Computed values

EAM (force field) run on titanium aluminide [R3̄m] finished: atomic volume = 17.5 A^3/atom